DFT results

PBEsol run on NiAs-type titanium monosulfide, uniaxially strained by +1% along [0001] finished: average DOS within approximately ±0.2 eV of the Fermi level = 0.574 states/eV per atom, ⟨v_F⟩ = 2.693 10⁵ m/s
LDA run on Mg3ZnS4 (space group P4/mmm) finished: lowest ω_opt(Γ) (< 0 if imaginary) = 32.14 cm⁻¹, ⟨ε_∞⟩ = 6.628, orientationally averaged refractive index in the long-wavelength limit = 2.575
PBE run on Ho4CoCd (space group F-43m) finished: volume = 24.9 Å3/atom
GFN1-xTB (tight binding) run on 2H-aluminum phosphide finished: volume = 21.5 Å3/atom
r2SCAN run on Co2Pd3Si10 (space group I4/mmm) finished: average DOS within approximately ±0.4 eV of the Fermi level = 0.243 states/eV per atom
PBE run on HfSiO4 (hafnium silicate) (space group R-3m), +0.75% biaxial strain parallel to (0001) (remark: doubtful) finished: harmonic mean of the directional hole effective masses = 1.937 m_e
PET-OMat-S+D3(BJ) (machine-learned potential) run on Sn2Ge2S7Se (space group P3m1) finished: G_H = 19.44 GPa, aggregate Young's modulus Y (VRH) = 50.13 GPa, elastic constant C11 = 126.3 GPa, elastic constant C12 = 49.11 GPa, elastic constant C13 = 16.17 GPa, elastic constant C33 = 32.60 GPa
PBE run on Cr6RuIrN2 (space group P4/mmm) finished: volume = 11.0 Å3/atom
MACE-MPA-0 (machine-learned potential) run on Zn2SeTe (space group P2), -1.2% biaxial strain parallel to (100) finished: volume = 23.7 Å3/atom
PBE run on GaAlN2 (space group P3m1), 50% unlike-species pairs, P3m1 ordering (remark: doubtful: it includes the strain energy of another functional's geometry) finished: relative energy vs. the P3m1 ordering with 33% heteroatomic pairs = 0.573 meV per atom
r2SCAN run on V3GeN (space group Cmcm), at 5 GPa finished: volume = 11.5 Å3/atom
PBE+U run on CdZnFe4O8 (space group Pmmn) finished: ΔE_f = -1.56 eV/atom
PBEsol run on HfMoSi (space group Pnma) finished: volume = 16.2 Å3/atom
PBEsol run on TaNbSe5 (space group I4mm), pressure: 4 GPa finished: ΔV/V = -10.76 %
PBEsol run on Ba2SbI (space group P3m1) finished: elastic constant C11 = 29.92 GPa, elastic constant C12 = 13.14 GPa, elastic constant C13 = 15.52 GPa, elastic constant C33 = 37.99 GPa, elastic constant C44 = -1.60 GPa
rSCAN run on In2B3PSb4 (space group R3m) finished: volume = 22.2 Å3/atom
HSE06@PBE run on KClF4 (potassium tetrafluorochlorate) (space group I4/mcm) finished: calculated band gap E_g = 5.47 eV
SevenNet-0 (machine-learned potential) run on CuAlW2O8 (space group P2) (remark: without LO-TO splitting) finished: highest Γ-point phonon frequency = 802 cm⁻¹
PBE run on La2YLuO6 (space group P3m1), uniaxial ε_[0001] = +1%, ε_⊥ = 0 (remark: doubtful) finished: harmonic mean of the directional hole effective masses = 1.232 m_e
LDA run on romarchite (tin monoxide), (001)-plane biaxial strain: +3%, cell clamped out of plane (remark: without LO-TO splitting) finished: highest Γ-point phonon frequency = 414 cm⁻¹
SevenNet-l3i5 (machine-learned potential) run on inverse spinel magnesium gallate (space group Imma) finished: volume = 10.5 Å3/atom
PBEsol run on LaGaAlSb3 (space group P3m1) finished: density ρ = 4.929 g/cm³, mean nearest-neighbour (NN) spacing = 2.737 Å, cell length a = 4.430 Å, c = 11.91 Å, average distance from the La site to its 4 nearest neighbors = 3.080 Å
HSE06 run on ZrSSe (space group P3m1), on the lattice of SnSSe finished: calculated lowest direct band-gap energy E_dir = 1.900 eV
PBE run on AlF3 (aluminum fluoride) (space group Pm-3m) finished: electron effective mass m* = 0.54 m_e
revPBE+D3 run on GaAlNAs (space group P3m1), -3% biaxial strain parallel to (0001) finished: calculated band gap E_g = 0.00 eV
PBE run on PbGe3SeSTe2 (space group Pm) finished: ΔE_f = -0.22 eV/atom
r²SCAN+SOC run on In3AlN4 (space group Pm) finished: G_H = 68.67 GPa, aggregate Young's modulus Y (VRH) = 179.4 GPa, Poisson's ratio ν_H in the Hill approximation = 0.306, empirically predicted hardness H_V = 10.37 GPa, v_L (polycrystal) = 6.262 km/s
LDA run on CsCl-type BeCo (remark: doubtful; without LO-TO splitting) finished: highest Γ-point phonon frequency = 571 cm⁻¹
PBE+D2 run on Ga2YB3As6 (space group P3m1), on the lattice of Ga2InB3As6 finished: average DOS within approximately ±0.4 eV of the Fermi level = 0.503 states/eV per atom
PBEsol run on NaMnH3 (space group Pm-3m), +0.75% biaxial strain parallel to (111) (remark: not the ground state) finished: volume = 10.2 Å3/atom
HSE06@PBE run on WMo3S8 (space group Pmm2), +1.5% biaxial strain parallel to (010) finished: calculated band gap E_g = 1.15 eV
r2SCAN run on Sn2Ge3SiN8 (space group Cm), +1% biaxial strain parallel to (001) finished: calculated band gap E_g = 1.51 eV